First-principles data

r2SCAN run on cobalt aluminide (CoAl) in Pm-3m, in tension along [100], other stresses relaxed (remark: run without spin, though a magnetic state lies lower at the highest stress; past the first instability in r2SCAN) finished: distance between the Co-Co neighbours that the load stretches most (at 27.5% tensile strain) = 3.595 Å, distance between the Co-Co neighbours that the load stretches most (at 30% tensile strain) = 3.666 Å, distance between the Co-Co neighbours that the load stretches most (at 32.5% tensile strain) = 3.736 Å, distance between the Co-Co neighbours that the load stretches most (at 35% tensile strain) = 3.807 Å, distance between the Co-Co neighbours that the load stretches most (at 37.5% tensile strain) = 3.877 Å, distance between the Co-Co neighbours that the load stretches most (at 40% tensile strain) = 3.948 Å
PBEsol run on Co in Fm-3m, in tension along [110], other stresses relaxed finished: distance between the Co-Co neighbours that the load stretches most (at 0% tensile strain) = 2.452 Å, distance between the Co-Co neighbours that the load stretches most (at 1% tensile strain) = 2.477 Å, distance between the Co-Co neighbours that the load stretches most (at 2.5% tensile strain) = 2.514 Å, distance between the Co-Co neighbours that the load stretches most (at 5% tensile strain) = 2.575 Å